Calculated properties

Crystal, Case, Method, Remark, E_f^eff at 300 °C (relative to stoichiometric bulk) [eV]
adsorbed W atom on the Si termination of C11b WSi2(112), surface atoms displaced to the lowest-energy structure found in the as-cut cell, r2SCAN meta-GGA, not checked against measurements; its lowest form is W on Si's site plus Si adatom; may depend on the cell's size; uses lower magnetic states in which it wasn't relaxed; this form of the face wouldn't be stable in equilibrium; may not be converged with the cell's size, 2.59
Si adatom on Ni/Si-terminated δ-Ni2Si(001), "bulk-truncated surface, most stable termination", RPBE, not checked against measurements; its lowest form is Ni vacancy plus Si adatom plus Ni adatom; this ideal face wouldn't be stable in equilibrium, 0.73
Ti adatom on the Si-terminated C49 TiSi2(021) surface, surface atoms displaced to the lowest-energy structure found in the as-cut cell, DFT (PBEsol), not checked against measurements; uses lower magnetic states in which it wasn't relaxed, 1.49